When Cd4HgSe5 [I4/mmm] is calculated with GGA-PBEsol, the density of states N(E) averaged over approximately EF ± 0.2 eV is 0.323 states/eV per atom. We ran HSE on ZrRhGa [P63/mmc] and found that its density of states N(E) averaged over approximately EF ± 0.2 eV is 0.451 states/eV per atom and its ΔE (vs. P-62m phase) is 94.12 meV atom⁻¹. When U2Ta [P6/mmm] is calculated with LDA, the density of states N(E) averaged over approximately EF ± 0.2 eV is 1.502 states/eV per atom and the average band velocity magnitude at EF is 2.121 10⁵ m/s. When CaPdSi2Ge [I4mm] (on the lattice of CaPdGa2Ge) is calculated with HSE, the density of states N(E) averaged over approximately EF ± 0.2 eV is 0.197 states/eV per atom. We ran GGA-PBEsol on La2Ni4Sb2CN [C2/m] (-0.75% uniaxial strain along [010]) and found that its density of states N(E) averaged over approximately EF ± 0.2 eV is 0.742 states/eV per atom, its energy relative to the unstrained structure is 0.276 meV atom⁻¹ and its uniaxial stress (tension positive) is -0.771 GPa. When Ba2PtPdSn4 [Amm2] is calculated with r²SCAN, the density of states N(E) averaged over approximately EF ± 0.2 eV is 0.354 states/eV per atom. We ran GGA-PBEsol on Hf4TiC5 [R-3m] (on the lattice of Ta4TiC5) and found that its density of states N(E) averaged over approximately EF ± 0.2 eV is 0.144 states/eV per atom. We ran r²SCAN on Ti2Ag5 [R-3m] (at 6 GPa) and found that its density of states N(E) averaged over approximately EF ± 0.2 eV is 0.531 states/eV per atom. When ZrRuOsAl [F-43m] (on the lattice of ZrRuFeAl) is calculated with TM, the density of states N(E) averaged over approximately EF ± 0.2 eV is 0.780 states/eV per atom and the average band velocity magnitude at EF is 3.955 10⁵ m/s. We ran r²SCAN on TiVO4 [I-4m2] (+1.5% biaxial strain in the (001) plane, other dimensions held) and found that its density of states N(E) averaged over approximately EF ± 0.2 eV is 0.555 states/eV per atom, its spin polarization near the Fermi level is 99.99 %, its max. atomic spin moment ms is 1.060 Bohr magnetons, its energy relative to the unstrained structure is 7.447 meV atom⁻¹ and its half-trace of the in-plane stress tensor (compression negative) is 7.327 GPa. We ran BLYP on CrRh4 [I4/m] and found that its density of states N(E) averaged over approximately EF ± 0.2 eV is 1.071 states/eV per atom, its spin polarization near the Fermi level is 21.83 % and its max. atomic spin moment ms is 2.251 Bohr magnetons. When Lu3PdNi2 [P4/mmm] (-2% biaxial strain in the (100) plane) is calculated with HSE, the density of states N(E) averaged over approximately EF ± 0.2 eV is 0.459 states/eV per atom, the energy relative to the unstrained structure is 9.248 meV atom⁻¹ and the half-trace of the in-plane stress tensor (compression negative) is -4.258 GPa. We ran LDA on MoRu5 [Cmmm] and found that its density of states N(E) averaged over approximately EF ± 0.2 eV is 1.084 states/eV per atom. When CuSe [R3m] is calculated with rMGGAC, the density of states N(E) averaged over approximately EF ± 0.2 eV is 0.776 states/eV per atom. We ran rMS-RPBEl on PtPd2Au [P4/mmm] (+2% biaxial strain in the (001) plane) and found that its density of states N(E) averaged over approximately EF ± 0.2 eV is 1.400 states/eV per atom, its average band velocity magnitude at EF is 2.813 10⁵ m/s and its half-trace of the in-plane stress tensor (compression negative) is 2.327 GPa. When Hf2C [P-3m1] (on the lattice of Ta2C) is calculated with SCAN, the density of states N(E) averaged over approximately EF ± 0.2 eV is 0.502 states/eV per atom and the average band velocity magnitude at EF is 3.808 10⁵ m/s. We ran r²SCAN on ZrPt7 [Fm-3m] (-1.5% uniaxial strain along [111]) and found that its density of states N(E) averaged over approximately EF ± 0.2 eV is 0.949 states/eV per atom, its energy relative to the unstrained structure is 2.750 meV atom⁻¹ and its uniaxial stress (tension positive) is -3.844 GPa. When Al5N2Sb3 [Cm] is calculated with GGA-PBEsol, the density of states N(E) averaged over approximately EF ± 0.2 eV is 0.238 states/eV per atom. We ran WC on FeGaAl [Pmmm] and found that its density of states N(E) averaged over approximately EF ± 0.2 eV is 0.716 states/eV per atom, its average band velocity magnitude at EF is 3.805 10⁵ m/s and its max. atomic spin moment ms is 0.000 Bohr magnetons. We ran HSE on VSiC2 [R3m] and found that its density of states N(E) averaged over approximately EF ± 0.2 eV is 0.307 states/eV per atom and its average band velocity magnitude at EF is 4.006 10⁵ m/s. When Lu2SbO2 [I4/mmm] is calculated with BLYP, the density of states N(E) averaged over approximately EF ± 0.2 eV is 0.124 states/eV per atom. We ran rMS-RPBEl on Co8NiIr [P3m1] and found that its density of states N(E) averaged over approximately EF ± 0.2 eV is 0.766 states/eV per atom, its spin polarization near the Fermi level is -46.18 % and its max. atomic spin moment ms is 1.824 Bohr magnetons. When Pd4NiCuSn2 [Pmmm] (+1.5% shear strain between [010] and [001]) is calculated with HSE, the density of states N(E) averaged over approximately EF ± 0.2 eV is 0.300 states/eV per atom, the energy relative to the unstrained structure is 0.698 meV atom⁻¹ and the tangential stress is 1.016 GPa. As measured, WS2 (P63/mmc) has a Young's modulus of 302.4 GPa (monolayer). When 1T-WS2 [P-3m1] is calculated with GFN1-xTB (tight binding), the density of states N(E) averaged over approximately EF ± 0.2 eV is 0.403 states/eV per atom, the average band velocity magnitude at EF is 4.358 10⁵ m/s, the Voigt–Reuss–Hill shear modulus is 41.62 GPa, the Young's modulus E in the Hill approximation is 102.6 GPa, the energy difference ΔE with respect to the trigonal prismatic 2H phase is 262.2 meV atom⁻¹ and the Poisson's ratio νH in the Hill approximation is 0.233. We ran OFR2 on Ni4IrCu2 [C2/m] and found that its density of states N(E) averaged over approximately EF ± 0.2 eV is 1.397 states/eV per atom. When PtBi2SnO6 [R3] is calculated with GGA-PBEsol, the density of states N(E) averaged over approximately EF ± 0.2 eV is 0.381 states/eV per atom. We ran mBEEF on Ir2PtCu [P4/mmm] and found that its density of states N(E) averaged over approximately EF ± 0.2 eV is 0.939 states/eV per atom and its average band velocity magnitude at EF is 4.255 10⁵ m/s. We ran HSE on Ti6PtIn [Pm-3] (at 3 GPa) and found that its density of states N(E) averaged over approximately EF ± 0.2 eV is 0.597 states/eV per atom. When ScPtAuAl [F-43m] is calculated with HSE, the density of states N(E) averaged over approximately EF ± 0.2 eV is 0.379 states/eV per atom, the average band velocity magnitude at EF is 8.697 10⁵ m/s, the elastic stiffness constant C11 is 171.4 GPa, the elastic stiffness constant C12 is 133.7 GPa and the elastic stiffness constant C44 is -14.05 GPa. We ran WC on PtAg3 [Pm-3m] (at 12 GPa) (remark: doubtful: the k-mesh, or the interpolation on it, may be too coarse) and found that its density of states N(E) averaged over approximately EF ± 0.2 eV is 0.302 states/eV per atom and its average band velocity magnitude at EF is 8.094 10⁵ m/s. When Pt4GeTe5 [R-3m] is calculated with HSE, the density of states N(E) averaged over approximately EF ± 0.2 eV is 0.388 states/eV per atom. When Tl2S [P-3m1] (on the lattice of Tl2Se) is calculated with MS2, the density of states N(E) averaged over approximately EF ± 0.2 eV is 0.020 states/eV per atom.